First-principles data

| formula | system | method | remark | result |
|---|---|---|---|---|
| H-covered Ge(110) with one adatom bound to each topmost Ge | etch step (*Ge)(*GeH)2GeCl + HCl(g) → (*Ge)(*GeH)GeCl2 + *GeH2 (HCl breaking the Ge-Ge chain bond), computational cell spanning 1.36 nm² in the surface plane | r²SCAN+rVV10 | not checked against measurements | energy of the product state with respect to the non-interacting reactants 1.01 eV |
| the reaction Ir(EtCp)(cod)* → Ir(EtCp)* + cod* on Si-terminated IrSi(011) (axes b < a < c) | cod: 1,5-cyclooctadiene | RPBE//rev-vdW-DF2 | this method puts whole depositions too far uphill | reaction energy with each species adsorbed separately -1.86 eV |